Computed values

* amorphous HfO₂ surface bearing 6.7 OH groups per nm², reaction O-H* + HfCl4 → O-HfCl3* + HCl at a full inhibitor layer of 1,2-ethanedithiol (bound by ethanedithiol + OH* → C2H5S2* + H2O; 3.3 per nm²), 1.19 nm² supercell: optB88-vdW//r²SCAN+rVV10 (remark: not checked against measurements; an unconfirmed saddle; one patch of a glass that a learned potential made) apparent activation energy relative to the separated reactants 0.00 eV, reaction barrier from the adsorbed state 1.21 eV, transition-state destabilization by the inhibitor (positive if raised), inhibited minus uninhibited surface at their respective best sites 1.49 eV
* clean TiN(100) surface, reaction C4H12NSi* → CH3* + C3H9NSi* at a full inhibitor layer of bis(dimethylamino)dimethylsilane (bound by SiMe2(NMe2)2 → SiC4H12N* + C2H6N*; 1.1 per nm²), 1.78 nm² supercell: transition-state theory on rev-vdW-DF2//r²SCAN+rVV10 (remark: r2SCAN+rVV10 missed its lab check on layers' densities and losses; with estimated vibrations) Arrhenius activation energy Ea,f of the forward step, T = 250 °C 1.71 eV, log10 of the forward rate constant in s⁻¹ at 250 °C -3.5, log10 of the forward turnover frequency in s⁻¹ at 250 °C, neglecting the reverse reaction -3.5